Calculated properties

According to HSE06, the silver mercury tin sulfide Ag$_{2}$HgSnS$_{4}$ (space group #121) (-1% uniaxial strain along [001]) has a calculated bandgap of 1.00 eV. In the lab, unstrained Ag2HgSnS4 (orthorhombic) shows a band gap of 1.38 eV (298 K). According to HSEsol, MnTe$_{2}$ (manganese ditelluride) (space group #194) (remark: not the ground state) has a calculated bandgap of 0.00 eV. At the TASK level, the cadmium zinc oxide CdZn$_{3}$O$_{4}$ (space group #160) shows a m$_{h}$* (harmonic average over directions) of 0.729 m₀. At the PBEsol level, YInSTe (space group R3m) shows an average volume per atom of 28.6 Å3/atom. At the r²SCAN level, BeNa$_{2}$I$_{3}$Br (space group #8) shows a θ$_{D}$ from elastic constants of 120.3 K. At the PBEsol level, InGaN2 (space group P3m1) shows a softest optical mode frequency at q = 0 (negative if unstable) of 104.5 1/cm, a κ$_{l}$,avg (300 K) of 80.15 W/(m K), a κ$_{lat}$ ⊥ c at 300 K of 86.70 W/(m K), a lattice thermal conductivity in the c direction at 300 K of 67.06 W/(m K) and a κ$_{l}$,avg (300 K, no isotope scattering) of 83.92 W/(m K). At the SOGGA level, intermetallic ZrNi$_{2}$Zn$_{3}$ (space group #191) shows a softest optical mode frequency at q = 0 (negative if unstable) of 21.35 1/cm. At the RPA@r2SCAN level, intermetallic Nb$_{2}$In (space group #139) shows an enthalpy of formation of -0.04 eV/atom. At the PBEsol level, BeCdGeS4 (space group I-4) shows an elastic stiffness coefficient c$_{33}$ of 65.86 GPa, an elastic stiffness coefficient c$_{44}$ of 37.98 GPa, a maximum zone-centre vibrational frequency of the computational cell of 552.0 1/cm, an isotropic Poisson ratio (VRH) of 0.276, a longitudinal wave speed c$_{L}$ in a polycrystal of 4.743 km/s and a transverse wave speed c$_{T}$ in a polycrystalline solid of 2.639 km/s. According to PBEsol+D3(BJ), Ba$_{2}$H$_{2}$BrI (space group #99) has an enthalpy of formation of -1.82 eV/atom. According to SevenNet-l3i5 (machine-learned potential), Ni5Sn (space group Cmmm) has a bulk modulus of 165 GPa. According to vdW-DF3-opt2, V3MoSi2 (space group Fmm2) has a D(E) averaged from about 0.2 eV below to about 0.2 eV above E$_{F}$ of 1.072 states/eV per atom.